Computed values

Calculations on Cs3FeCl5 (Cmcm) with r2SCAN+rVV10 (remark: the magnetic order is undecided) yield a net moment of 0.44 μB per atom. With r²SCAN, we obtain for Li4CuHgO4 (Pmm2) a largest atomic moment of 0.61 μB, a magnetisation of 0.00 T and a lead of parallel spins over the best other order of -44 meV per magnetic atom. Calculations on Cs2Ta3I5Cl4 (C2/m) with HSE06 yield a calculated band gap of 1.90 eV. Calculations on Ge3Te2S4 (Fdd2) with HSEsol yield a volume of 33.6 Å³ per atom.